Simulation summary

With r2SCAN+rVV10, we obtain for ML SiTe (structure type: SnS) (uniform polarization reversal at fixed lattice, s is the path length over all atoms) (remark: not checked against measurements; the gap closes away from the polar form, so it's sensitive to the k-mesh; the gap closes, so it's sensitive to the k-mesh) a ΔE(s = 0 → 0.08 Å) of 13.1 meV per 4-atom cell, a ΔE(s = 0 → 0.17 Å) of 47.2 meV per 4-atom cell, a ΔE(s = 0 → 0.26 Å) of 80.7 meV per 4-atom cell, a ΔE(s = 0 → 0.36 Å) of 100.6 meV per 4-atom cell and a ΔE(s = 0 → 0.46 Å) of 105.8 meV per 4-atom cell.
With r2SCAN-D4/SMD//B3LYP-D4, we obtain for HCl attack on an Al(OH)F(H2O)-NHAl(OH)2(H2O) cluster representing AlN with Al–N bond rupture in aqueous medium (3 further explicit waters, etchant at 1 mol/L, its parts already together, a path on which the metal first binds the new group) (remark: this method missed its lab check; the metal has fewer neighbors than in many solids, so may react far more easily than its film; the metal may hold too few waters; ωB97M-V's barriers on metals are below measured ones; forms with a further bridge, which can be much lower, were left out) a ΔG‡ at 25 °C (maximum rise in G from the reactants or any prior minimum) of 84.2 kJ mol⁻¹ and a log10 of the pseudo-first-order Eyring rate constant per bond in s⁻¹ at 25 °C and 1 mol/L preassociated etchant of -2.0.
With r2SCAN+rVV10, we obtain for the band of the Si-H stretch of SiH3 bonded to Si (one mode per cell) at the reacting site after the step Si2H6(g) → SiH3* + SiH3* (at two bonded surface atoms (bare Si and bare Ge)) on otherwise hydrogen-terminated Si(110) surface (1.3 nm² cell) (remark: the product may have lower forms) an average bond length for the stretching mode of 1.480 Å and a Cartesian interatomic force constant along the bond of 17.0 eV/Å².
Calculations on an O atom (in HO4Ru; bonded to Ru, and to 2 Ge of the surface) of reacted RuO4 (turned into HO4Ru (with H from the slab, on Ge)) on germanium (100) surface (2×1) whose dimers each carry one hydrogen atom and one OH group, with all the groups on the same side of the row (coverage 0.78 per nm²) with r2SCAN on r2SCAN+rVV10 geometries (remark: other products may be lower) yield a ground-state Bader charge of O of -1.21 e, a q_Bader(O) with the core hole (hole charge included) of -0.78 e and a ΔN_Bader of the adsorbate (core-hole state minus ground state, overestimates charge transfer) of 0.40.
Calculations on the reaction Ni(CH2CHCH2)(Cp)* → Ni(cyclo[CCHCHCHCH])(CH2CHCH2)* + H* on Al/Ni-terminated NiAl(110) precovered with 0.6 Ni(Cp) per nm² (1.64 nm² cell) with r2SCAN+rVV10//rev-vdW-DF2 (remark: the same calculation in rev-vdW-DF2 missed its lab check on clean surfaces' barriers; an adsorbate's ring lies on the surface, and has nearly left its metal; DFT didn't follow the whole path) yield an Ea of the reverse step, with the products adsorbed apart as the reference of 1.81 eV.
Calculations on an interstitial nitrogen atom in 3C-SiC (net spin 1 μB at charge 0 and 0 μB at charge -1) with DD-r2SCAN yield a ΔQ (0/-1) of 3.13 amu^½ Å and a maximum ionic displacement between the 0 and -1 charge states of 0.42 Å.
Calculations on a vanadium atom occupying a hafnium lattice site in monoclinic HfO2 (space group #14) (charge +2, spin 1/2, about C1 symmetry, nucleus: Hf with 7 O at 2.01 to 2.29 Å, 2.14 Å from the atom with the most spin) with PBEsol on HSE06 geometries (remark: a lower, rearranged state exists) yield an integrated spin magnetization in the atom's Voronoi volume of -0.008 electrons.
Calculations on perovskite BaZrO3 with 1 Ca for Zr and 1 O vacancy in 8 formula units (lowest arrangement found, stress-free, space group Pm, pseudocubic axes a ≤ b ≤ c) with DFT-LDA (remark: the same calculation in PBEsol on the r2SCAN+rVV10 structure missed its lab check) yield a high-frequency dielectric constant along a of 4.75, an ε^∞_bb of 4.72 and an electronic (ion-clamped) permittivity along c of 4.81.
Calculations on H diffusion along the Σ5 (210)[001] symmetric tilt grain boundary in fcc Cu with r2SCAN meta-GGA (remark: this method missed its lab check) yield an energy of H in the substitutional position above its ground-state configuration there of 0.27 eV and a relative energy of interstitial H, referenced to the most stable H state there of 0.00 eV.
With DFT (PBEsol), we obtain for the band of the O-H stretch of hydrogen-bonded OH2 bonded to Mg (one mode per cell) at the reacting site before the step Mg-O-H* + Hf(NMe2)4 → Mg-O-Hf(NMe2)3* + HNMe2 (earlier: MgCp2 binds at O-H and loses Cp as CpH, then H2O replaces the grafted group's Cp with OH, releasing CpH) on Q³ α-cristobalite SiO2(101) surface (4.9 SiOH nm⁻²) (1.6 nm² cell) (remark: not checked against measurements; other bonds also changed, which the equation doesn't show; rough, from few k-points) an integrated IR absorption intensity per cell, summed over both in-plane polarisations of 1200 km/mol.
With transition-state theory on rev-vdW-DF2//r2SCAN+rVV10, we obtain for the reaction O-H* + SnCl2 → O-SnCl* + HCl (first ligand exchange) on hydroxylated rutile SnO2(110) with 4.7 terminal OH and 4.7 bridging OH per nm² (1.29 nm² cell) (remark: r2SCAN+rVV10 missed its lab check on barriers; a lower path may exist; sensitive to the slab's thickness; the products lie above the transition state) a log10 of the reaction rate per free site in s⁻¹ from the gas at 1 Torr and 300 °C of 3.3 and a log10 of the reaction rate per free site in s⁻¹ from the gas at 1 Torr and 400 °C of 3.0.
With LAK on r2SCAN geometries, we obtain for the F-43m InAs host with titanium incorporated at 3.12% of the indium lattice positions (5.6×10²⁰ cm⁻³) (periodic array of neutral dopants, at the undoped r2SCAN+rVV10 lattice, site symmetry -42m, no spin-orbit coupling) (remark: not checked against measurements; another form is close in energy, and other methods may prefer it; other states lie between the host-like edges) a theoretical change in the gap between the host-like VBM and CBM on doping of 0.174 eV.
With DFT (PBEsol), we obtain for Nb ad-cluster of 5 atoms on Al(111) (unreacted with the surface) (remark: the same calculation in r2SCAN+rVV10 missed its lab check; rests on an intact structure that is metastable against reacting with the surface) an E(heaped or upright) − E(flat-lying) of 0.27 eV.
Calculations on the band of the rock of CH3 bonded to N (the 2nd highest in wavenumber of 3 such; one mode per cell) at the reacting site before the step NMe2* + H* → HNMe2 (earlier: HNMe2 dissociates at a bond to H) on clean Rh(111) (1.0 nm² cell) with rev-vdW-DF2 (remark: not checked against measurements) yield an IIR per cell (E ⊥ surface) of 0.0 km/mol.
Calculations on gaseous SiH2MeCl (name: chloro(methyl)silane) with binary-encounter-Bethe (BEB) theory on G0W0 levels//ωB97X-D3(BJ) (remark: not checked against measurements) yield an electron energy at the ionization cross section maximum of 67 eV.
With harmonic transition-state theory on r2SCAN+rVV10//rev-vdW-DF2, we obtain for SiH2I2(ads) → SiHI2(ads) + H(ads) on C54-TiSi2(131) (Si/Ti termination, a < b < c) (remark: the same calculation in rev-vdW-DF2 missed its lab check on barriers; it probably has a faster way to split) a log10 of the backward rate constant in site⁻¹ s⁻¹ at 300 °C and unit coverages of 5.6 and a log10 of the reaction probability per incident gas molecule at 300 °C of 0.0.
With LAK on r2SCAN geometries, we obtain for a Ga atom (neighbours O at 1.81, 1.83 and 1.83 Å; H at 1.62 Å; nearest metal Ga at 2.93 Å; 1.62 Å from the defect) at an O vacancy holding one H (charge +1; as H on metal; the missing O was bonded to 3 Ga; nearest metals Ga at 1.6 Å, Ga at 1.9 Å, Ga at 2.3 Å, Ga at 3.2 Å and Ga at 3.6 Å) in Ga-Zn-O in the amorphous phase (Ga:Zn at. ratio 5:1) (remark: such values missed their lab check; a learned potential made the glass; includes a lasting rearrangement of the glass) a gallium-71 quadrupolar coupling C_Q of -15.5 MHz and a quadrupole asymmetry parameter η of 0.83.
With HSE06 on r2SCAN geometries, we obtain for a Zn atom (bonded to 4 O; 3.92 Å from the defect) at an O vacancy holding two H (charge 0; as two H on metals; the missing O was bonded to 2 Ga and 1 Zn; nearest metals Ga at 1.7 Å, Ga at 2.9 Å, Ga at 3.1 Å, Zn at 3.6 Å and Ga at 3.7 Å) in Ga-Zn-O in the amorphous phase (Ga:Zn at. ratio 1:1) (remark: such values missed their lab check; a learned potential made the glass; includes a lasting rearrangement of the glass) a C_Q(⁶⁷Zn) of 12.6 MHz.
With r2SCAN meta-GGA, we obtain for a lithium atom occupying a molybdenum lattice site in MoC (space group #187) (remark: not checked against measurements) a defect formation energy of dissolved Li, chemical potentials fixed by bulk Li and bulk Mo of 3.76 eV.
Calculations on one impact of a neutral 25 eV He atom on clean W(100) (incident along the normal, on a line that passes 0.90 Å from W at the top and 1.31 Å from W 1.5 Å below the top, slab at 0 K) with r2SCAN molecular dynamics (remark: one trajectory, not a mean) yield a kinetic energy of all atoms neither sputtered nor reflected at the end of the run (325 fs) of 7.36 eV, an increase in potential energy at the end of the 325 fs run of 13.70 eV and an energy transferred to the surrounding solid, modelled by damping, over the full 325 fs trajectory of 4.19 eV.
With harmonic transition-state theory on RPBE//rev-vdW-DF2, we obtain for SiHCl3* dissociation to SiCl3* and H* on NiSi(010) with mixed Ni/Si termination (indexed with b < a < c) a log10 of the backward rate constant in site⁻¹ s⁻¹ at 300 °C and unit coverages of 6.5 and a log10 of the reaction probability per incident gas molecule at 300 °C of -5.9.
With HISS, we obtain for interstitial H in amorphous In-W oxide (In:W = 14:1) (156-atom sample no. 5) (remark: a learned potential made the glass; the activation energy is too high, to judge by measurements on In-Ga-Zn oxides) an Em (long-range, from the deepest site), q = +1 of 1.45 eV.
With RPBE on r2SCAN geometries, we obtain for an interstitial iron atom in Mo2C (space group #60) a magnetic moment on the Fe atom of 1.06 μ_B.
Calculations on a Zn atom (bonded to 4 O; 3.08 Å from the defect) at interstitial H (charge -1; as H on metal; nearest metals Zn at 1.7 Å, Ga at 1.7 Å, Ga at 2.7 Å, Zn at 2.8 Å and Zn at 3.1 Å) in Ga-Zn-O in the amorphous phase (Ga:Zn at. ratio 1:2) with r2SCAN meta-GGA (remark: such values missed their lab check; a learned potential made the glass; usually not the lowest form at this charge) yield a C_Q(⁶⁷Zn) of 25.4 MHz and a quadrupole asymmetry parameter η of 0.61.